Relaxed structures from a DFT study of the etch step (*Ge)2(*GeBr)GeBr + Br(g) → Ge-Br-Ge, with the radical bridging the two atoms whose bond has parted (Br• breaking the Ge-Ge dimer bond) on Ge(100)-(2×1), with one Br on each dimer atom

They can include metastable forms and reference structures, such as a clean host or a free molecule. Learned potentials proposed many of the starting structures, and made any amorphous part.

A slab (Br9Ge56H16, net moment 1 μB), relaxed in r2SCAN+rVV10 with the first 32 atoms held:
81
Lattice="11.3135 0 0 0 11.3135 0 0 0 27.5" pbc="T T F"
H 3.677 0.849 6.007
H 9.331 0.846 6
H 4.808 1.98 6.007
H 10.467 1.982 6
H 0.846 3.674 6
H 6.505 3.677 6.007
H 1.982 4.811 6
H 7.637 4.808 6.007
H 3.674 6.503 6
H 9.334 6.505 6.007
H 4.811 7.639 6
H 10.465 7.637 6.007
H 0.849 9.334 6.007
H 6.503 9.331 6
H 1.98 10.465 6.007
H 7.639 10.467 6
Ge 2.828 0 6.937
Ge 8.485 0 6.937
Ge 0 2.828 6.937
Ge 5.657 2.828 6.937
Ge 2.828 5.657 6.937
Ge 8.485 5.657 6.937
Ge 0 8.485 6.937
Ge 5.657 8.485 6.937
Ge 1.414 1.414 8.352
Ge 7.071 1.414 8.352
Ge 4.243 4.243 8.352
Ge 9.899 4.243 8.352
Ge 1.414 7.071 8.352
Ge 7.071 7.071 8.352
Ge 4.243 9.899 8.352
Ge 9.899 9.899 8.352
Ge 11.297 0.013 9.77
Ge 8.501 2.814 9.76
Ge 2.808 2.852 9.76
Ge 0.01 5.646 9.76
Ge 5.634 5.677 9.76
Ge 2.839 8.475 9.76
Ge 8.472 8.502 9.77
Ge 5.671 11.297 9.76
Ge 4.244 1.426 11.099
Ge 7.059 4.241 11.099
Ge 9.927 7.088 11.127
Ge 1.397 9.871 11.127
Ge 9.908 1.427 11.24
Ge 1.423 4.268 11.236
Ge 4.218 7.062 11.236
Ge 7.058 9.89 11.24
Ge 2.822 0.006 12.463
Ge 5.627 2.858 12.489
Ge 8.479 5.663 12.463
Ge 0.09 8.394 12.563
Ge 0.014 2.86 12.702
Ge 2.825 5.661 12.738
Ge 5.625 8.471 12.702
Ge 8.488 11.311 12.671
Ge 9.974 9.825 13.949
Ge 1.486 1.378 14.001
Ge 7.012 1.473 13.959
Ge 9.839 4.328 14.008
Ge 7.107 7 14.002
Ge 4.157 9.959 14.007
Ge 4.287 4.197 14.122
Ge 1.505 6.98 14.423
Ge 5.171 0.497 15.242
Ge 7.988 3.314 15.243
Ge 8.946 8.024 15.247
Ge 0.462 10.852 15.246
Ge 3.38 2.243 15.312
Ge 6.242 5.106 15.313
Ge 10.662 6.214 15.363
Ge 2.272 9.137 15.363
Br 2.755 5.729 16.208
Br 11.143 0.091 17.385
Br 8.492 2.681 17.393
Br 8.39 8.655 17.385
Br 5.804 11.309 17.392
Br 2.87 2.481 17.545
Br 6.003 5.613 17.546
Br 10.781 5.657 17.594
Br 2.831 9.018 17.593

A slab (Br9Ge56H16, net moment 1 μB), relaxed in r2SCAN+rVV10 with the first 32 atoms held:
81
Lattice="11.3135 0 0 0 11.3135 0 0 0 27.5" pbc="T T F"
H 3.677 0.849 6.007
H 9.331 0.846 6
H 4.808 1.98 6.007
H 10.467 1.982 6
H 0.846 3.674 6
H 6.505 3.677 6.007
H 1.982 4.811 6
H 7.637 4.808 6.007
H 3.674 6.503 6
H 9.334 6.505 6.007
H 4.811 7.639 6
H 10.465 7.637 6.007
H 0.849 9.334 6.007
H 6.503 9.331 6
H 1.98 10.465 6.007
H 7.639 10.467 6
Ge 2.828 0 6.937
Ge 8.485 0 6.937
Ge 0 2.828 6.937
Ge 5.657 2.828 6.937
Ge 2.828 5.657 6.937
Ge 8.485 5.657 6.937
Ge 0 8.485 6.937
Ge 5.657 8.485 6.937
Ge 1.414 1.414 8.352
Ge 7.071 1.414 8.352
Ge 4.243 4.243 8.352
Ge 9.899 4.243 8.352
Ge 1.414 7.071 8.352
Ge 7.071 7.071 8.352
Ge 4.243 9.899 8.352
Ge 9.899 9.899 8.352
Ge 11.294 0.019 9.758
Ge 2.808 2.848 9.758
Ge 8.505 2.808 9.757
Ge 0.02 5.637 9.758
Ge 5.637 5.676 9.758
Ge 2.847 8.466 9.758
Ge 8.466 8.505 9.758
Ge 5.677 11.294 9.758
Ge 4.24 1.413 11.093
Ge 7.072 4.242 11.091
Ge 9.901 7.072 11.092
Ge 1.414 9.898 11.094
Ge 9.9 1.415 11.244
Ge 1.414 4.242 11.245
Ge 4.242 7.071 11.243
Ge 7.071 9.899 11.244
Ge 2.827 -0.001 12.469
Ge 5.659 2.827 12.464
Ge 8.487 5.654 12.462
Ge 0 8.485 12.468
Ge 8.486 0 12.697
Ge 0 2.828 12.7
Ge 2.826 5.661 12.7
Ge 5.654 8.486 12.698
Ge 1.477 1.35 14.011
Ge 7.004 1.474 14.007
Ge 4.3 4.173 14.005
Ge 9.838 4.311 14.01
Ge 7.142 7.013 14.001
Ge 1.347 7.134 14.014
Ge 9.964 9.837 14.008
Ge 4.177 9.962 14.012
Ge 6.195 5.126 15.238
Ge 5.134 0.519 15.268
Ge 3.351 2.301 15.267
Ge 7.974 3.337 15.265
Ge 10.787 6.182 15.271
Ge 9.007 7.968 15.264
Ge 2.304 9.008 15.267
Ge 0.521 10.791 15.266
Br 11.288 0.014 17.435
Br 8.478 2.816 17.44
Br 2.816 2.852 17.435
Br 11.3 5.642 17.445
Br 5.572 5.683 17.421
Br 2.839 8.466 17.438
Br 8.437 8.476 17.428
Br 5.67 11.296 17.438
Br 7.26 5.654 19.791

A slab (Br9Ge56H16, net moment 1 μB), relaxed in r2SCAN+rVV10 with the first 32 atoms held:
81
Lattice="11.3135 0 0 0 11.3135 0 0 0 27.5" pbc="T T F"
H 3.677 0.848 6.007
H 9.331 0.846 6
H 4.808 1.98 6.007
H 10.467 1.982 6
H 0.846 3.674 6
H 6.505 3.677 6.007
H 1.982 4.811 6
H 7.637 4.808 6.007
H 3.674 6.503 6
H 9.334 6.505 6.007
H 4.811 7.639 6
H 10.465 7.637 6.007
H 0.848 9.334 6.007
H 6.503 9.331 6
H 1.98 10.465 6.007
H 7.639 10.467 6
Ge 2.828 0 6.937
Ge 8.485 0 6.937
Ge 0 2.828 6.937
Ge 5.657 2.828 6.937
Ge 2.828 5.657 6.937
Ge 8.485 5.657 6.937
Ge 0 8.485 6.937
Ge 5.657 8.485 6.937
Ge 1.414 1.414 8.352
Ge 7.071 1.414 8.352
Ge 4.243 4.243 8.352
Ge 9.899 4.243 8.352
Ge 1.414 7.071 8.352
Ge 7.071 7.071 8.352
Ge 4.243 9.899 8.352
Ge 9.899 9.899 8.352
Ge 11.298 0.015 9.764
Ge 2.81 2.849 9.751
Ge 8.511 2.803 9.754
Ge 0.021 5.647 9.76
Ge 5.629 5.685 9.758
Ge 2.843 8.471 9.769
Ge 8.464 8.502 9.752
Ge 5.67 11.292 9.758
Ge 4.22 1.401 11.091
Ge 7.071 4.244 11.068
Ge 9.91 7.093 11.097
Ge 1.411 9.901 11.122
Ge 9.903 1.41 11.247
Ge 1.436 4.261 11.233
Ge 7.054 9.878 11.233
Ge 4.239 7.076 11.26
Ge 5.66 2.817 12.419
Ge 8.495 5.65 12.429
Ge -0.001 8.494 12.514
Ge 2.826 11.309 12.511
Ge 0.028 2.844 12.666
Ge 2.83 5.672 12.73
Ge 5.641 8.488 12.73
Ge 8.473 11.283 12.669
Ge 6.973 1.441 13.93
Ge 9.862 4.326 13.944
Ge 1.465 1.383 14.025
Ge 4.318 4.121 13.971
Ge 7.197 7.011 13.972
Ge 9.938 9.861 14.044
Ge 1.357 7.154 14.077
Ge 4.151 9.947 14.088
Ge 8.103 3.188 15.18
Ge 5.138 0.526 15.273
Ge 3.358 2.302 15.28
Ge 5.852 5.478 15.316
Ge 10.782 6.164 15.275
Ge 9.021 7.962 15.286
Ge 2.211 9.08 15.347
Ge 0.472 10.867 15.297
Br 4.367 6.933 16.335
Br 9.18 2.025 16.846
Br 2.9 2.988 17.43
Br 6.74 4.69 17.36
Br 11.22 5.541 17.449
Br 8.392 8.48 17.44
Br 0.19 0.01 17.548
Br 5.705 0.053 17.455
Br 2.354 8.796 17.66

A slab (Br9Ge56H16), relaxed in r2SCAN+rVV10 with the first 32 atoms held:
81
Lattice="11.3135 0 0 0 11.3135 0 0 0 27.5" pbc="T T F"
H 3.677 0.849 6.007
H 9.331 0.846 6
H 4.808 1.98 6.007
H 10.467 1.982 6
H 0.846 3.674 6
H 6.505 3.677 6.007
H 1.982 4.811 6
H 7.637 4.808 6.007
H 3.674 6.503 6
H 9.334 6.505 6.007
H 4.811 7.639 6
H 10.465 7.637 6.007
H 0.849 9.334 6.007
H 6.503 9.331 6
H 1.98 10.465 6.007
H 7.639 10.467 6
Ge 2.828 0 6.937
Ge 8.485 0 6.937
Ge 0 2.828 6.937
Ge 5.657 2.828 6.937
Ge 2.828 5.657 6.937
Ge 8.485 5.657 6.937
Ge 0 8.485 6.937
Ge 5.657 8.485 6.937
Ge 1.414 1.414 8.352
Ge 7.071 1.414 8.352
Ge 4.243 4.243 8.352
Ge 9.899 4.243 8.352
Ge 1.414 7.071 8.352
Ge 7.071 7.071 8.352
Ge 4.243 9.899 8.352
Ge 9.899 9.899 8.352
Ge 11.306 0.008 9.771
Ge 2.815 2.835 9.755
Ge 8.519 2.793 9.75
Ge 0.013 5.65 9.755
Ge 5.622 5.693 9.75
Ge 2.836 8.478 9.771
Ge 8.468 8.499 9.755
Ge 5.674 11.299 9.754
Ge 7.071 4.243 11.05
Ge 4.226 1.387 11.121
Ge 9.916 7.098 11.121
Ge 1.415 4.243 11.205
Ge 1.414 9.899 11.162
Ge 7.072 9.9 11.22
Ge 9.903 1.398 11.251
Ge 4.239 7.088 11.251
Ge 5.656 2.852 12.431
Ge 8.486 5.633 12.432
Ge 11.29 8.511 12.573
Ge 2.852 11.288 12.572
Ge 0.042 2.812 12.658
Ge 2.787 5.674 12.659
Ge 5.647 8.528 12.688
Ge 8.496 11.271 12.688
Ge 6.916 1.391 13.92
Ge 4.23 4.147 13.934
Ge 9.914 4.339 13.934
Ge 7.228 7.096 13.92
Ge 1.482 1.382 14.073
Ge 1.348 7.105 14.074
Ge 4.191 9.906 14.168
Ge 9.953 9.895 14.169
Ge 8.392 2.865 15.127
Ge 5.75 5.622 15.126
Ge 5.115 0.53 15.349
Ge 3.358 2.346 15.336
Ge 10.785 6.141 15.337
Ge 9.028 7.957 15.351
Ge 2.24 8.963 15.385
Ge 0.591 10.839 15.384
Br 7.071 4.245 16.711
Br 9.403 1.644 16.77
Br 4.73 6.841 16.764
Br 5.757 0.092 17.528
Br 3.05 3.185 17.47
Br 11.095 5.302 17.471
Br 8.379 8.392 17.528
Br 0.734 0.14 17.641
Br 2.096 8.355 17.643
